Simulation summary

formula, symmetry, system, theory, remark, result
molecular N2 interstitial defect in amorphous InZnO (In/Zn = 2/1), -, "EF = E_CBM, with respect to N2(g), site bordering a void, geometry at charge 0: N2 molecule, one N with d(N–In) = 2.61 Å, the other without metal bonds", HISS, a learned potential made the glass; not checked against measurements; without dispersion; one site in one model, defect formation energy E^f[X^q] for q = 0 1.47 eV
the gas-phase ion-pair formation e⁻ + MoCpMe(CO) → MoCpMe⁻ + CO⁺ + e⁻, -, -, ωB97M-V//ωB97X-D3(BJ), not checked against measurements; a ground state's spin is unsure, thermodynamic energy threshold E_thr at 0 K 15.17 eV
beta-Si3N4, P63/m, "interstitial Ir, charge -1, atom: Ir with 4 N at 2.15 to 2.78 Å and 4 Si at 2.29 to 2.72 Å, part of the defect", PBEsol ΔSCF on r²SCAN geometries, "such values missed their lab check, which had only other elements; the frozen core may make Ir's shifts too large", Ir 4f core-level shift with respect to the iridium interstitial in the -3 charge state 1.08 eV
amorphous SiO2 on an amorphous InGaZnO4 substrate, -, In atom (bonded to 5 O at 1.98 to 2.24 Å; 2.9 Å from the defect's centre; 0.2 Å into the amorphous SiO2 from the interface) at an O vacancy with added H (charge +1; 0.4 Å into the amorphous SiO2 from the interface) in a stack, PBEsol ΔSCF on HSE06 geometries, atoms' shifts narrowly missed their lab check; one small model of the interface; includes this model's interface dipole, "In 3d chemical shift from the average binding energy in the bulk-like region of the amorphous InGaZnO4 in the absence of the defect 0.82 eV; initial-state term of the In 3d XPS chemical shift, measured from the mean peak position within the amorphous InGaZnO4 layer of the model without the defect 0.61 eV; screening contribution to the In 3d binding-energy shift with respect to the average inside the a-InGaZnO4 without the defect 0.21 eV"
diamond cubic elemental silicon, Fd-3m, "defect pair of a substitutional Ge dopant and a substitutional Sb dopant, charge +1, atom: Si with 3 Si at 2.34 to 2.35 Å and 1 Sb at 2.55 Å, 2.6 Å from the defect", PBEsol ΔSCF on r²SCAN geometries, such values missed their lab check; one k-point can split like atoms by about 0.3 eV; the frozen core may make Si's shifts 10 to 20% too large, Si 2p core-level binding energy shift from the defect-free crystal 0.54 eV
the bcc Mo(110) / 4 atomic planes of hcp Ti(0001) / fcc Cu(111) junction, -, "listed from the bottom up, matched at 10:9:12 surface cells, strained by up to 1.9%, each crystal's close-packed rows turned from the last one's by 0° then 29°", PBEsol + Landauer transport, the same calculation in r2SCAN missed its lab check on sharp joins of pure metals; an idealized interface, "areal resistance 4.38 fΩ m²; average electron reflection coefficient, incident from the bottom Mo 84.4 %; average probability that an electron coming from the upper Cu is reflected 82.8 %; area-normalized Landauer conductance 0.1911 ×10¹⁵ S/m²"
a 5-atom Pd cluster on monolayer h-BN, -, unreacted with the surface, r²SCAN+rVV10, "this method missed its lab check; a much lower form may have been missed; the flat form may be barely stable, or a saddle", energy of the heaped or upright form less the flat-lying form -1.98 eV
WCl5 on am-SiO2 with a surface Si-CH3 concentration of 4.1×10¹⁴ cm⁻², -, 0.69 intact molecules per nm², HSE06-D3//r²SCAN+rVV10, "not checked against measurements; one small patch, and a learned potential made the glass", E_ads (negative for stable adsorption) -0.72 eV